[DFT-r2SCAN] ZrV5Sn2 in P-4m2: density of states within about 0.2 eV of the Fermi level = 1.014 states/eV per atom
[MACE-MPA-0 (machine-learned potential)] Sr2LaRu3O9 in P-3m1: volume = 12.7 Å³/atom
[B1WC] Cs3SeO4H in P-43m: theoretical smallest direct gap = 3.752 eV
[rSCAN] Be4TeO3 in P-43m (remark: doubtful: it includes the strain energy of another functional's geometry): energy of mixing from BeTe and BeO in the F-43m structure = 784.8 meV/atom
[MACE-MPA-0 (machine-learned potential)] TaPt5 in C2/m, ε_biax = +3% in the (001) plane, all other strains zero: lowest optical phonon at the zone centre (negative if imaginary) = 67.38 cm⁻¹
[DFT-r2SCAN] HgSiSe in Pmn21: volume = 25.4 Å³/atom
[DFT-PBEsol] HfSiCSn in R3m, cell parameters taken from GeSiCSn: density of states within about 0.2 eV of the Fermi level = 1.092 states/eV per atom, mean Fermi velocity = 2.173 10⁵ m/s
[DFT-r2SCAN] MgCdZnO3 in P3m1, -1% biaxial strain in the (0001) plane: strain normal to the (0001) plane = 0.761 %